Calculated properties

1. TiVMn4Al2 (P4/mmm): DFT (r2SCAN) ΔE_f -0.3 eV atom⁻¹
2. Sc2Si5Sb3 (R3m), NM calculation: r2SCAN+rVV10 calculated density 4.27 g cm⁻³, cohesive energy (E_coh) 4.45 eV atom⁻¹, density of states at the Fermi level 0.162 per eV per atom
3. ZnAl2Se4 (P-42c): DD-r2SCANH with spin-orbit coupling difference between the lowest direct and fundamental band gaps (E_dir − E_g) in DD-r2SCANH 0.07 eV
4. Ga2SiN3 (P31m): DFT (r2SCAN) calculated density 5.21 g cm⁻³, signed distance to the hull of all other phases (positive above) 152 meV per atom, cohesive energy (E_coh) 4.83 eV atom⁻¹
5. CaLa3Mn2TiNbO12 (P1): r2SCAN+U volume 13 Å³/atom
6. KBa4B3N6 (Im-3m): DFT (r2SCAN) B_0 67 GPa
7. Mn4Ir2PtGa (Imm2): DFT (r2SCAN) shear modulus 72 GPa, E-modulus 188 GPa
8. Ba3Y2P4 (R32): DFT (r2SCAN) ΔE_f -1.4 eV atom⁻¹
9. W2MnB4 (110) surface (Immm): DFT (r2SCAN) surface energy 2.1 J m⁻²
10. Ti3BO (031) surface (Pnma): DFT (r2SCAN) surface energy 2.2 J m⁻²
11. AlSi5B23 (110) surface (Cm): r2SCAN+rVV10 (remark: may be polar) surface energy 2.6 J m⁻²
12. V(AsO4)F (C2/c): r2SCAN+U+rVV10 magnetization M 0.0 μ_B/atom
13. GdRuO4 (010) surface (P-1): DFT (r2SCAN) surface energy 1.2 J m⁻²
14. RuRe2O6 (Pbcn), element: Ru: r2SCAN, with a core hole average Ru 3d5/2 binding energy (core-hole method) 280.91 eV, range of Ru 3d5/2 core-level binding energies across sites 0.00 eV
15. TiIn2Ge (P4/nmm): DFT (r2SCAN) volume 22 Å³/atom
16. NdPd4H4 (I4/m): r2SCAN+rVV10 ΔE_f -0.4 eV atom⁻¹